First-principles data

Compound & Symmetry & Case & Theory & Remark & Result & measured \\
\hline
Zn$_{2}$HgCdS$_{4}$ & P3m1 & - & MACE-MPA-0 (machine-learned potential) & - & shear modulus (Hill average) 21.26 GPa; Young's modulus (Hill average) 56.67 GPa; elastic constant C11 83.14 GPa; elastic constant C12 43.84 GPa; elastic constant C13 35.94 GPa; elastic constant C33 112.2 GPa & - \\
rock salt ScN & - & - & DFT-PBEsol & - & shear modulus (Hill average) 168.4 GPa; Young's modulus (Hill average) 400.7 GPa; elastic constant C11 434.7 GPa; elastic constant C12 105.1 GPa; elastic constant C44 170.9 GPa; Poisson's ratio (Hill average) 0.189 & - \\
WZ GaAs & - & - & DFT-PBEsol & - & shear modulus (Hill average) 40.15 GPa; Young's modulus (Hill average) 100.1 GPa; energy relative to the zinc blende structure 12.30 meV/atom; Poisson's ratio (Hill average) 0.246; Vickers hardness (empirical estimate) 6.063 GPa & GaAs (F-43m): Young's modulus = 116 GPa, Poisson's ratio = 0.24, Knoop hardness = 750 kgf/mm² (300 K); GaAs (zincblende, F-43m): shear modulus = 48.8 GPa (isotropic polycrystal average) \\
Hf$_{2}$BiKO$_{6}$ & P4/mmm & - & MACE-MPA-0 (machine-learned potential) & - & shear modulus (Hill average) 64.73 GPa; Young's modulus (Hill average) 172.0 GPa; elastic constant C11 289.3 GPa; elastic constant C12 88.77 GPa; elastic constant C13 103.0 GPa; elastic constant C33 341.0 GPa & - \\
BiTe & P$\bar{3}$m1 & - & GFN1-xTB (tight binding) & - & shear modulus (Hill average) 27.05 GPa; Young's modulus (Hill average) 72.16 GPa; elastic constant C11 110.1 GPa; elastic constant C12 37.76 GPa; elastic constant C13 66.65 GPa; elastic constant C33 91.29 GPa & - \\
Zr2AgCuSi4 & P-4m2 & - & PET-OMat-S (machine-learned potential) & - & shear modulus (Hill average) 73.66 GPa; Young's modulus (Hill average) 184.4 GPa; elastic constant C11 209.5 GPa; elastic constant C12 114.8 GPa; elastic constant C13 76.48 GPa; elastic constant C33 173.9 GPa & - \\
GaInAsSb & R3m & - & PET-MAD-S 1.6 (machine-learned potential) & - & shear modulus (Hill average) 27.92 GPa; Young's modulus (Hill average) 70.94 GPa; elastic constant C11 94.06 GPa; elastic constant C12 33.68 GPa; elastic constant C13 26.39 GPa; elastic constant C33 102.4 GPa & - \\
SnCoAg$_{2}$ & Pm & - & SevenNet-0 (machine-learned potential) & doubtful: it relaxed to a cell whose proportions differ from the given one's by over 8% & shear modulus (Hill average) 12.74 GPa; Young's modulus (Hill average) 36.06 GPa; Poisson's ratio (Hill average) 0.416; longitudinal speed of sound in a polycrystal 3.098 km/s; transverse speed of sound in a polycrystal 1.177 km/s; elastic Debye temperature 152.4 K & - \\
Pb$_{3}$S$_{2}$Se & I4/mmm & - & SevenNet-l3i5 (machine-learned potential) & - & shear modulus (Hill average) 18.62 GPa; Young's modulus (Hill average) 49.66 GPa; elastic constant C11 79.79 GPa; elastic constant C12 50.36 GPa; elastic constant C13 19.48 GPa; elastic constant C33 109.5 GPa & - \\
AlGaSc$_{2}$O$_{6}$ & R3 & - & SevenNet-l3i5 (machine-learned potential) & - & shear modulus (Hill average) 80.06 GPa; Young's modulus (Hill average) 208.6 GPa; elastic constant C11 325.8 GPa; elastic constant C12 159.9 GPa; elastic constant C13 102.1 GPa; elastic constant C33 242.7 GPa & - \\
Cd2C & Fm-3m & - & PET-MAD-S 1.6 (machine-learned potential) & - & shear modulus (Hill average) 38.94 GPa; Young's modulus (Hill average) 103.0 GPa; elastic constant C11 198.5 GPa; elastic constant C12 45.65 GPa; elastic constant C44 23.91 GPa; Poisson's ratio (Hill average) 0.322 & - \\
GaIn6P7 & R3m & - & MACE-MPA-0 (machine-learned potential) & - & shear modulus (Hill average) 29.21 GPa; Young's modulus (Hill average) 76.68 GPa; elastic constant C11 113.0 GPa; elastic constant C12 48.33 GPa; elastic constant C13 41.96 GPa; elastic constant C33 122.8 GPa & - \\
PtNi3Al4 & R3 & - & DFT-PBEsol & - & shear modulus (Hill average) 84.98 GPa; Young's modulus (Hill average) 219.6 GPa; elastic constant C11 278.4 GPa; elastic constant C12 114.9 GPa; elastic constant C13 129.8 GPa; elastic constant C33 275.4 GPa & - \\
HfBaO$_{2}$S & P4/mmm & pressurized to 3 GPa & DFT (LDA) & - & shear modulus (Hill average) 84.34 GPa; Young's modulus (Hill average) 212.6 GPa; elastic constant C11 323.6 GPa; elastic constant C12 136.8 GPa; elastic constant C13 40.86 GPa & - \\
Cr$_{2}$CuAgSe$_{4}$ & Cm & - & MACE-MPA-0 (machine-learned potential) & - & shear modulus (Hill average) 23.38 GPa; Young's modulus (Hill average) 62.87 GPa & - \\
Sc6Cr2CN & Fm-3m & - & PET-OMat-S (machine-learned potential) & - & shear modulus (Hill average) 50.39 GPa; Young's modulus (Hill average) 129.9 GPa; elastic constant C11 170.8 GPa; elastic constant C12 68.62 GPa; elastic constant C44 49.92 GPa & - \\